MnPd₉Ti₂ (space group P4/mmm), Mg on the Mn site, 1 in 4; PBEsol; D(E) averaged from about 0.4 eV below to about 0.4 eV above E_F: 0.577 states/eV per atom; degree of spin polarisation around E_F: 11.22 %; net spin magnetization integrated over the cell: 12.39 μ_B; maximum spin magnetic moment on a single atom: 3.948 μ_B
Au₂Cu₂Sn (space group P4/mbm), (100) surface, 3.5 Å film; LDA (remark: doubtful); work function φ: 4.43 eV
Nb₂VW (space group P4/mmm); r2SCAN (remark: not the ground state; doubtful); lattice constant a: 4.524 Å; lattice parameter c: 3.190 Å
AlAuCa (space group Pnma); r2SCAN+SOC; D(E) averaged from about 0.4 eV below to about 0.4 eV above E_F: 0.408 states/eV per atom
Pd₂Si (space group Fm3̄m), Ga on the Si site, 1 in 8; r2SCAN; D(E) averaged from about 0.4 eV below to about 0.4 eV above E_F: 0.432 states/eV per atom
RbS₂Sb (space group P1̄), (010) surface, 9.2 Å film; HSE06; E_vac − E_CBM: 2.77 eV
HfRu₃Zr₂ (space group P4/mmm), Y on the Hf site, 1 in 4; r2SCAN-L; D(E) averaged from about 0.4 eV below to about 0.4 eV above E_F: 0.295 states/eV per atom
Ag₃In (space group P6₃/mmc), (0001) surface, 9.5 Å film; SCAN+rVV10 (remark: doubtful: it includes the strain energy of another functional's geometry); surface energy: 0.97 J/m2
Co₂Ga₄IrNi (space group R3̄m), (101̄0) surface, 5.9 Å film; r2SCAN+rVV10 (remark: doubtful: it includes the strain energy of another functional's geometry); surface energy: 2.04 J/m2
CoFe₆Ni (space group R3̄m), neutral Fe monovacancy (next to 1 Co, 4 Fe and 3 Ni), 32-atom cell, from the pure elements; r2SCAN; formation energy: 2.16 eV
HfInPt₄ (space group P2₁/m), neutral In-on-Hf antisite defect, 24-atom cell, from the pure elements; vdW-DF-cx (remark: doubtful: it includes the strain energy of another functional's geometry); formation energy: 2.75 eV
Nb₂Se (space group C2/m); HSE06 (remark: doubtful: it includes the strain energy of another functional's geometry); ΔE_f: -0.66 eV atom⁻¹
Ir₂NP₃ (space group P2₁); AM05; harmonic average of the effective mass of holes over crystal directions: 0.301 m₀
ordered Ga₀.₆Al₀.₄P₀.₂As₀.₈ (space group Cm); PBEsol; polycrystalline longitudinal sound velocity: 5.429 km/s; shear sound speed (polycrystalline): 3.119 km/s; Debye temperature from elastic wave velocities: 366.9 K
Mo2SSeTe2 (space group Pm), neutral S-on-Mo antisite (next to 1 S, 1 Se and 4 Te), 36-atom cell; DSH (remark: doubtful); calculated maximum gap around the Fermi energy: 0.366 eV
ordered Zn₀.₂₅Cd₀.₇₅Se (space group P4̄3m), In on the Zn site, 1 in 4; SevenNet-0+D3(BJ) (machine-learned potential); substitution energy E_sub: 0.07 eV